TiNbW2Al12 in Pmmm, No. 47 (ε_[100] = +0.5%, uniaxial) was studied in HSE06 hybrid DFT, where its volume per atom equals 15.2 Å³/atom.

Within DFT (PBEsol), CoAg5 in Cmmm, No. 65 (remark: not the ground state) is found to have a net spin moment of 0.25 Bohr magnetons per atom.

C14H14N4O4 in P-1, No. 2 (-1.5% equibiaxial strain in (001)) was studied in HSE06+D3(BJ) (remark: doubtful), where its me* equals 3.55 m_0.

Within r2SCAN meta-GGA, Ni2Ag2Sn3 in Amm2, No. 38 is found to have a volume per atom of 19.1 Å³/atom.

In2AlTeSe2 in Cm, No. 8 was studied in PET-OMAD-S+D3(BJ) (machine-learned potential), where its volume per atom equals 27.7 Å³/atom.

Y3GaAl3P7 in R3m, No. 160 was studied in SCAN, where its theoretical minimum direct energy gap equals 1.686 eV.

Within TASK, Rb2SBr4 in I4/mmm, No. 139 is found to have a me* of 1.10 m_0.

Pb3Zn3SeTe5 in Cm (on the lattice of Pb3Cd3SeTe5) was studied in HSE06 hybrid DFT, where its theoretical minimum direct energy gap equals 0.989 eV.

Mn5Ga2Ge in I-4m2, No. 119 (-2% equibiaxial strain in (001)) was studied in r2SCAN meta-GGA (remark: not the ground state), where its volume per atom equals 13.7 Å³/atom.

Within DFT-LDA, Sc2Se2Te in Immm, No. 71 is found to have an E_form of -1.55 eV per atom.

FeZn12 in Im-3, No. 204 was studied in PET-OMat-S (machine-learned potential), where its Hill-averaged shear modulus GH equals 13.73 GPa, its E_VRH equals 38.71 GPa, its c11 equals 79.57 GPa, its c12 equals 67.81 GPa, its c44 equals 23.93 GPa and its VRH Poisson's ratio equals 0.410.

PuIn3 in P4/mmm, No. 123 (+2.4% equibiaxial strain in (001)) was studied in DFT-LDA (remark: not the ground state), where its electronic DOS in a window of about ±0.4 eV centered on the Fermi energy equals 2.079 states/eV per atom and its maximum local spin moment equals 5.207 Bohr magnetons.

HoBi2O4Cl in P4/mmm, No. 123 was studied in LDA+U+SOC, where its maximum local spin moment equals 3.793 Bohr magnetons and its magnitude of the largest atomic orbital magnetic moment equals 5.029 Bohr magnetons.

Ca2BiScS5 in Cmc21, No. 36 (under 6 GPa) was studied in DFT (PBEsol), where its directionally averaged hole effective mass (harmonic mean) equals 0.657 m_0.

Within r2SCAN meta-GGA, Ag2AlGaS4 in I-42m, No. 121 is found to have a ρ of 4.302 g cm⁻³, an average nearest-neighbor distance of 2.343 Å, an a-axis lattice constant of 5.275 Å, a unit cell dimension c of 12.23 Å and an average Al-site bond length (4 nearest neighbors) of 2.270 Å.

Within MS1, Ti2MoPd in P4/mmm, No. 123 is found to have a volume per atom of 15.6 Å³/atom.